| compound | symmetry | case | theory | remark | largest lasting moment of a d shell in the paramagnet [μB] | largest instantaneous moment of a d shell [μB] |
|---|---|---|---|---|---|---|
| AlV2F9 | P-3m1 | - | PBEsol+DMFT | - | 1.965 | 2.081 |
| SnMnAg2S4 | I-4 | Ga atom occupying a Sn lattice site (Ga_Sn), substituted fraction x = 1/4 | PBEsol+DMFT | - | 4.685 | 4.722 |
| MnFe3Ni | I4mm | (110) surface, 3.9 Å film | PBEsol+DMFT | - | 2.605 | 3.105 |
| PtCo3Fe2 | P4/mmm | neutral Pt monovacancy (V_Pt), 24-site supercell | PBEsol+DMFT | - | 2.582 | 2.799 |
| CrBr2 | P42/mnm | (001) surface, 7.5 Å film | PBEsol+DMFT | - | 3.997 | 4.057 |
| Y2CoNiB2N2 | P-4m2 | neutral B-on-N antisite, 32-atom cell | PBEsol+DMFT | - | 0.102 | 1.420 |
| PbPdO2 (lead palladium oxide) | Imma | neutral O monovacancy (V_O), 32-site supercell | PBEsol+DMFT | - | 0.061 | 0.905 |
| CoIr | R3m | - | PBEsol+DMFT | not the ground state | 0.762 | 1.625 |
| Ni5PdPtFe | P4/mmm | - | PBEsol+DMFT | - | 2.593 | 2.794 |
| Fe3Ge | Pm-3m | - | PBEsol+DMFT | - | 1.505 | 2.179 |
| MnK2I2Cl4 | I4/mmm | - | PBEsol+DMFT | - | 3.397 | 3.595 |
| FeZr3 | P4/mmm | - | PBEsol+DMFT | - | 0.570 | 1.772 |
| Fe2C (diiron carbide) | Pbcm | (0 1 0) slab, t_film = 9.7 Å | PBEsol+DMFT | - | 2.557 | 2.788 |
| Mo3WSe6Te2 | Pm | - | PBEsol+DMFT | - | 0.077 | 1.764 |
| VHfCr2N4 | R3m | - | PBEsol+DMFT | - | 2.792 | 3.018 |
| AlCrF6 | R-3 | Hg atom occupying an Al lattice site (Hg_Al), substituted fraction x = 1/4 | PBEsol+DMFT | - | 2.942 | 3.027 |
| PdMn2Hf3(1 0 1) | P4/mmm | t_film = 9.0 Å | PBEsol+DMFT | - | 3.913 | 3.985 |
| RuMnYC2 | I-4m2 | neutral Ru monovacancy (V_Ru), 25-site supercell | PBEsol+DMFT | - | 0.538 | 1.942 |
| NbZrHf2N4 | P4/mmm | - | PBEsol+DMFT | - | 0.163 | 1.617 |
| AlCoRu | F-43m | neutral Al antisite on the Co site (Al_Co), 24-site supercell | PBEsol+DMFT | - | 1.317 | 1.818 |
| Heusler-type trimanganese silicide | - | Re atom occupying a Mn lattice site (Re_Mn) (next to 4 Mn and 4 Si), substituted fraction x = 1/24 | PBEsol+DMFT | - | 2.266 | 2.726 |
| CoLaSrH6 | F-43m | - | PBEsol+DMFT | - | 0.577 | 1.369 |
| Li2MnBr2Cl2 | Pmm2 | - | PBEsol+DMFT | - | 4.869 | 4.882 |
| VMo3S6Se2 | P-6m2 | Bi atom occupying a Mo lattice site (Bi_Mo) (site 2 of 2), substituted fraction x = 1/9 | PBEsol+DMFT | - | 0.537 | 1.835 |